First-principles data

With HSE06 (partly with r2SCAN force constants) + T-matrix and Boltzmann transport, we obtain for the point defect La(C) in zinc blende SiC (off-centre La configuration, q = +3, n_def = 1 × 10^20 cm^-3, phonon–electron scattering omitted) (remark: the same calculation in r2SCAN missed its lab check on dopants that give free carriers; the defect's scattering is probably a little low; from a small supercell, whose images affect the defect strongly) a ⟨τ_ph-def⁻¹⟩ at 2 THz (IFC perturbation only) of 0.58 ns⁻¹, a ⟨τ_ph-def⁻¹⟩ at 3 THz (IFC perturbation only) of 4.5 ns⁻¹, a ⟨τ_ph-def⁻¹⟩ at 4 THz (IFC perturbation only) of 54 ns⁻¹, a ⟨τ_ph-def⁻¹⟩ at 6 THz (IFC perturbation only) of 180 ns⁻¹, a ⟨τ_ph-def⁻¹⟩ at 8 THz (IFC perturbation only) of 230 ns⁻¹ and a ⟨τ_ph-def⁻¹⟩ at 12 THz (IFC perturbation only) of 210 ns⁻¹.

With HSE06 (partly with r2SCAN force constants) + T-matrix and Boltzmann transport, we obtain for the point defect H(i) in sapphire (Al2O3) (charge state +1, free-carrier scattering neglected, defect concentration 1 × 10²⁰ cm⁻³) (remark: the same calculation in r2SCAN missed its lab check on dopants that give free carriers; the defect's scattering is probably a little low) a ⟨τ_ph-def⁻¹⟩ at 2 THz (IFC perturbation only) of 0.18 ns⁻¹, a ⟨τ_ph-def⁻¹⟩ at 3 THz (IFC perturbation only) of 1.0 ns⁻¹, a ⟨τ_ph-def⁻¹⟩ at 4 THz (IFC perturbation only) of 4.0 ns⁻¹, a ⟨τ_ph-def⁻¹⟩ at 6 THz (IFC perturbation only) of 39 ns⁻¹, a ⟨τ_ph-def⁻¹⟩ at 8 THz (IFC perturbation only) of 58 ns⁻¹ and a ⟨τ_ph-def⁻¹⟩ at 12 THz (IFC perturbation only) of 93 ns⁻¹.

Calculations on Ge on Al's site in wurtzite AlN [P63mc] (charge +1, no free-carrier scattering, 1e20 defects/cm³) with HSE06 (partly with r2SCAN force constants) + T-matrix and Boltzmann transport (remark: the same calculation in r2SCAN missed its lab check on dopants that give free carriers; the defect's scattering is probably a little low) yield a ⟨τ_ph-def⁻¹⟩ at 2 THz (IFC perturbation only) of 0.014 ns⁻¹, a ⟨τ_ph-def⁻¹⟩ at 3 THz (IFC perturbation only) of 0.090 ns⁻¹, a ⟨τ_ph-def⁻¹⟩ at 4 THz (IFC perturbation only) of 0.29 ns⁻¹, a ⟨τ_ph-def⁻¹⟩ at 6 THz (IFC perturbation only) of 1.6 ns⁻¹, a ⟨τ_ph-def⁻¹⟩ at 8 THz (IFC perturbation only) of 8.9 ns⁻¹ and a ⟨τ_ph-def⁻¹⟩ at 12 THz (IFC perturbation only) of 11 ns⁻¹.

With HSE06 (partly with r2SCAN force constants) + T-matrix and Boltzmann transport, we obtain for the point defect Sc(C) in cubic C [Fd-3m, #227] (charge state -1, free-carrier scattering neglected, defect concentration 1 × 10²⁰ cm⁻³) (remark: the same calculation in r2SCAN missed its lab check on dopants that give free carriers; from a small supercell, whose images affect the defect strongly) a ⟨τ_ph-def⁻¹⟩ at 4 THz (IFC perturbation only) of 6.2 ns⁻¹, a ⟨τ_ph-def⁻¹⟩ at 6 THz (IFC perturbation only) of 180 ns⁻¹, a ⟨τ_ph-def⁻¹⟩ at 8 THz (IFC perturbation only) of 410 ns⁻¹, a ⟨τ_ph-def⁻¹⟩ at 12 THz (IFC perturbation only) of 91 ns⁻¹, a ⟨τ_ph-def⁻¹⟩ at 16 THz (IFC perturbation only) of 190 ns⁻¹ and a ⟨τ_ph-def⁻¹⟩ at 24 THz (IFC perturbation only) of 130 ns⁻¹.

Calculations on the point defect As(O) in β-Ga2O3 (As off-center from the threefold O site adjoining two tetrahedrally coordinated Ga, charge state -1, at 1×10²⁰ defects cm⁻³, excluding scattering by free carriers) with HSE06 (partly with r2SCAN force constants) + T-matrix and Boltzmann transport (remark: the same calculation in r2SCAN missed its lab check on dopants that give free carriers; the defect's scattering is probably a little low) yield a ⟨τ_ph-def⁻¹⟩ at 1.5 THz (IFC perturbation only) of 10 ns⁻¹, a ⟨τ_ph-def⁻¹⟩ at 2 THz (IFC perturbation only) of 64 ns⁻¹, a ⟨τ_ph-def⁻¹⟩ at 3 THz (IFC perturbation only) of 130 ns⁻¹, a ⟨τ_ph-def⁻¹⟩ at 4 THz (IFC perturbation only) of 120 ns⁻¹ and a ⟨τ_ph-def⁻¹⟩ at 6 THz (IFC perturbation only) of 110 ns⁻¹.

With HSE06 (partly with r2SCAN force constants) + T-matrix and Boltzmann transport, we obtain for Rh on Si's site in diamond cubic Si [Fd-3m] (charge +1, no free-carrier scattering, 1e20 defects/cm³) (remark: the same calculation in r2SCAN missed its lab check on dopants that give free carriers; from a small supercell, whose images affect the defect strongly) a ⟨τ_ph-def⁻¹⟩ at 1 THz (IFC perturbation only) of 0.040 ns⁻¹, a ⟨τ_ph-def⁻¹⟩ at 1.5 THz (IFC perturbation only) of 0.20 ns⁻¹, a ⟨τ_ph-def⁻¹⟩ at 2 THz (IFC perturbation only) of 0.61 ns⁻¹, a ⟨τ_ph-def⁻¹⟩ at 3 THz (IFC perturbation only) of 7.9 ns⁻¹, a ⟨τ_ph-def⁻¹⟩ at 4 THz (IFC perturbation only) of 110 ns⁻¹ and a ⟨τ_ph-def⁻¹⟩ at 6 THz (IFC perturbation only) of 84 ns⁻¹.

Calculations on the point defect C(P) in c-BP (charge state -1, free-carrier scattering neglected, defect concentration 1 × 10²⁰ cm⁻³) with r2SCAN + T-matrix and Boltzmann transport (remark: this method missed its lab check on dopants that give free carriers) yield a ⟨τ_ph-def⁻¹⟩ at 1.5 THz (IFC perturbation only) of 0.0011 ns⁻¹, a ⟨τ_ph-def⁻¹⟩ at 2 THz (IFC perturbation only) of 0.0041 ns⁻¹, a ⟨τ_ph-def⁻¹⟩ at 3 THz (IFC perturbation only) of 0.033 ns⁻¹, a ⟨τ_ph-def⁻¹⟩ at 4 THz (IFC perturbation only) of 0.16 ns⁻¹, a ⟨τ_ph-def⁻¹⟩ at 6 THz (IFC perturbation only) of 1.5 ns⁻¹ and a ⟨τ_ph-def⁻¹⟩ at 8 THz (IFC perturbation only) of 7.0 ns⁻¹.

With PBEsol (partly with r2SCAN force constants) + T-matrix and Boltzmann transport, we obtain for the point defect Zn(Si) in zinc blende Ge0.5Si0.5 (ordered structure, -2 charge state, defect concentration 1×10²⁰ cm⁻³, electron-phonon scattering neglected) (remark: the same calculation in r2SCAN missed its lab check on dopants that give free carriers; the real, disordered material conducts heat much less well) a ⟨τ_ph-def⁻¹⟩ at 0.5 THz (IFC perturbation only) of 0.013 ns⁻¹, a ⟨τ_ph-def⁻¹⟩ at 1 THz (IFC perturbation only) of 0.23 ns⁻¹, a ⟨τ_ph-def⁻¹⟩ at 1.5 THz (IFC perturbation only) of 1.6 ns⁻¹, a ⟨τ_ph-def⁻¹⟩ at 2 THz (IFC perturbation only) of 19 ns⁻¹, a ⟨τ_ph-def⁻¹⟩ at 3 THz (IFC perturbation only) of 67 ns⁻¹ and a ⟨τ_ph-def⁻¹⟩ at 4 THz (IFC perturbation only) of 49 ns⁻¹.

Calculations on the point defect Mg(i) in rhombohedral ZnInGaO4 [R3m, #160] (ordered structure, +2 charge state, defect concentration 1×10²⁰ cm⁻³, electron-phonon scattering neglected) with r2SCAN + T-matrix and Boltzmann transport (remark: this method missed its lab check on dopants that give free carriers; the defect's scattering is probably a little low; the real, disordered material conducts heat much less well) yield a ⟨τ_ph-def⁻¹⟩ at 0.5 THz (IFC perturbation only) of 0.024 ns⁻¹, a ⟨τ_ph-def⁻¹⟩ at 1 THz (IFC perturbation only) of 0.33 ns⁻¹, a ⟨τ_ph-def⁻¹⟩ at 1.5 THz (IFC perturbation only) of 2.0 ns⁻¹, a ⟨τ_ph-def⁻¹⟩ at 2 THz (IFC perturbation only) of 8.9 ns⁻¹, a ⟨τ_ph-def⁻¹⟩ at 3 THz (IFC perturbation only) of 110 ns⁻¹ and a ⟨τ_ph-def⁻¹⟩ at 4 THz (IFC perturbation only) of 140 ns⁻¹.

Calculations on the point defect Zn(i) in cubic MgO [Fm-3m, #225] (charge state +2, free-carrier scattering neglected, defect concentration 1 × 10²⁰ cm⁻³) with HSE06 (partly with r2SCAN force constants) + T-matrix and Boltzmann transport (remark: the same calculation in r2SCAN missed its lab check on dopants that give free carriers; the defect's scattering is probably a little low) yield a ⟨τ_ph-def⁻¹⟩ at 2 THz (IFC perturbation only) of 660 ns⁻¹, a ⟨τ_ph-def⁻¹⟩ at 3 THz (IFC perturbation only) of 620 ns⁻¹, a ⟨τ_ph-def⁻¹⟩ at 4 THz (IFC perturbation only) of 560 ns⁻¹, a ⟨τ_ph-def⁻¹⟩ at 6 THz (IFC perturbation only) of 350 ns⁻¹, a ⟨τ_ph-def⁻¹⟩ at 8 THz (IFC perturbation only) of 210 ns⁻¹ and a ⟨τ_ph-def⁻¹⟩ at 12 THz (IFC perturbation only) of 320 ns⁻¹.

Calculations on interstitial Ni in zinc-blende GaAs [F-43m] (neutral, 1e20 defects/cm³) with HSE06 (partly with r2SCAN force constants) + T-matrix and Boltzmann transport (remark: the same calculation in r2SCAN missed its lab check) yield a ⟨τ_ph-def⁻¹⟩ at 0.5 THz (IFC perturbation only) of 0.012 ns⁻¹, a ⟨τ_ph-def⁻¹⟩ at 1 THz (IFC perturbation only) of 0.25 ns⁻¹, a ⟨τ_ph-def⁻¹⟩ at 1.5 THz (IFC perturbation only) of 2.7 ns⁻¹, a ⟨τ_ph-def⁻¹⟩ at 2 THz (IFC perturbation only) of 34 ns⁻¹, a ⟨τ_ph-def⁻¹⟩ at 3 THz (IFC perturbation only) of 44 ns⁻¹ and a ⟨τ_ph-def⁻¹⟩ at 4 THz (IFC perturbation only) of 24 ns⁻¹.

With r2SCAN + T-matrix and Boltzmann transport, we obtain for the point defect Fe(B) in cubic BAs (charge state +1, free-carrier scattering neglected, defect concentration 1 × 10²⁰ cm⁻³) (remark: this method missed its lab check on dopants that give free carriers) a ⟨τ_ph-def⁻¹⟩ at 1.5 THz (IFC perturbation only) of 0.19 ns⁻¹, a ⟨τ_ph-def⁻¹⟩ at 2 THz (IFC perturbation only) of 0.62 ns⁻¹, a ⟨τ_ph-def⁻¹⟩ at 3 THz (IFC perturbation only) of 3.7 ns⁻¹, a ⟨τ_ph-def⁻¹⟩ at 4 THz (IFC perturbation only) of 50 ns⁻¹, a ⟨τ_ph-def⁻¹⟩ at 6 THz (IFC perturbation only) of 56 ns⁻¹ and a ⟨τ_ph-def⁻¹⟩ at 8 THz (IFC perturbation only) of 28 ns⁻¹.

With r2SCAN + T-matrix and Boltzmann transport, we obtain for N on O's site in wurtzite ZnO [P63mc] (charge -1, no free-carrier scattering, 1e20 defects/cm³) (remark: this method missed its lab check on dopants that give free carriers; the defect's scattering is probably a little low) a ⟨τ_ph-def⁻¹⟩ at 1.5 THz (IFC perturbation only) of 0.30 ns⁻¹, a ⟨τ_ph-def⁻¹⟩ at 2 THz (IFC perturbation only) of 0.84 ns⁻¹, a ⟨τ_ph-def⁻¹⟩ at 3 THz (IFC perturbation only) of 11 ns⁻¹ and a ⟨τ_ph-def⁻¹⟩ at 4 THz (IFC perturbation only) of 7.2 ns⁻¹.

Calculations on the point defect C(O) in c-In2O3 (charge state +4, off-site C (interstitial–vacancy-like), free-carrier scattering neglected, defect concentration 1×10²⁰ cm⁻³) with HSE06 (partly with r2SCAN force constants) + T-matrix and Boltzmann transport (remark: the same calculation in r2SCAN missed its lab check on dopants that give free carriers; the defect's scattering is probably a little low; the change in the bonds probably reaches beyond the atoms calculated; rough, as an atom is too loosely held to be harmonic) yield a ⟨τ_ph-def⁻¹⟩ at 0.5 THz (IFC perturbation only) of 0.28 ns⁻¹, a ⟨τ_ph-def⁻¹⟩ at 1 THz (IFC perturbation only) of 4.7 ns⁻¹, a ⟨τ_ph-def⁻¹⟩ at 1.5 THz (IFC perturbation only) of 24 ns⁻¹, a ⟨τ_ph-def⁻¹⟩ at 2 THz (IFC perturbation only) of 88 ns⁻¹, a ⟨τ_ph-def⁻¹⟩ at 3 THz (IFC perturbation only) of 180 ns⁻¹ and a ⟨τ_ph-def⁻¹⟩ at 4 THz (IFC perturbation only) of 160 ns⁻¹.

Calculations on Bi on P's site in zinc-blende InP [F-43m] (neutral, 1e20 defects/cm³) with HSE06 (partly with r2SCAN force constants) + T-matrix and Boltzmann transport (remark: the same calculation in r2SCAN missed its lab check) yield a ⟨τ_ph-def⁻¹⟩ at 0.5 THz (IFC perturbation only) of 0.011 ns⁻¹, a ⟨τ_ph-def⁻¹⟩ at 1 THz (IFC perturbation only) of 0.30 ns⁻¹, a ⟨τ_ph-def⁻¹⟩ at 1.5 THz (IFC perturbation only) of 8.7 ns⁻¹, a ⟨τ_ph-def⁻¹⟩ at 2 THz (IFC perturbation only) of 49 ns⁻¹ and a ⟨τ_ph-def⁻¹⟩ at 3 THz (IFC perturbation only) of 30 ns⁻¹.

With r2SCAN + T-matrix and Boltzmann transport, we obtain for In on Be's site in wurtzite BeO [P63mc] (charge +1, no free-carrier scattering, 1e20 defects/cm³) (remark: this method missed its lab check on dopants that give free carriers; the defect's scattering is probably a little low) a ⟨τ_ph-def⁻¹⟩ at 3 THz (IFC perturbation only) of 1.4 ns⁻¹, a ⟨τ_ph-def⁻¹⟩ at 4 THz (IFC perturbation only) of 5.9 ns⁻¹, a ⟨τ_ph-def⁻¹⟩ at 6 THz (IFC perturbation only) of 70 ns⁻¹, a ⟨τ_ph-def⁻¹⟩ at 8 THz (IFC perturbation only) of 220 ns⁻¹, a ⟨τ_ph-def⁻¹⟩ at 12 THz (IFC perturbation only) of 96 ns⁻¹ and a ⟨τ_ph-def⁻¹⟩ at 16 THz (IFC perturbation only) of 82 ns⁻¹.